Calculated properties

formula & symmetry & system & method & specific capacity for potassium down to 0.05 V [mAh/g] \\
\hline
triclinic K5Na7O6 & P1, No. 1 & metal: K, role: anode & r2SCAN & 0 \\